Calculated properties

beryllium (Be) [No. 194], tensile axis ∥ [0001], all other σ_ij = 0 by GGA-PBEsol (remark: not checked against measurements) → engineering tensile strain at the peak stress 15 %
strontium fluoride (SrF₂) [No. 225], fluorite structure, uniaxial tension along [110], all other stress components relaxed by RPBE (remark: not checked against measurements; in r2SCAN an instability sets in before the peak) → engineering tensile strain at the peak stress 22.5 %